KGaSb4 in No. 62 was studied in DFT-HSE06, where its theoretical direct gap Eg^dir equals 0.82 eV, its mass per unit volume equals 4.93 g/cm^3 and its ΔE vs. competing phases equals -39 meV per atom.

Within DFT-HSE06, As2TeSe2 in No. 12 is found to have a theoretical band-gap energy of 1.01 eV. Measurements on As2TeSe2 (amorphous) find an optical gap of 1.01 eV (optical absorption edge).

Within MS2, Mg2Pd3In3 in No. 193 is found to have a theoretical band-gap energy of 0.00 eV.

The (10-14) facet of Sr2Zn7 in No. 166 was studied in DFT-r2SCAN, where its E_surf equals 0.80 J m⁻².

Within DFT-r2SCAN, Sc2SnP in No. 166 is found to have a cell volume per atom of 21.7 Å3/atom.

The (100) facet of InAsSe in No. 55 was studied in r2SCAN+rVV10, where its E_surf equals 0.18 J m⁻².

BiInS2 in No. 166 was studied in r2SCAN+rVV10, where its mass per unit volume equals 6.30 g/cm^3, its ΔE vs. competing phases equals 166 meV per atom, its cohesive energy of the solid equals 3.25 eV/atom and its D(EF) equals 0.01 per eV per atom.

Zn3BeSe4 in No. 121 was studied in DFT-HSE06, where its theoretical direct gap Eg^dir equals 3.04 eV.